{"formula": "monoclinic UNa2S3(0 1 0) surface", "sg": "C2/m", "case": "11.9 Å thick", "xc": "r²SCAN", "remark": "doubtful: it includes the strain energy of another functional's geometry", "surface energy [J/m^2]": 1.1}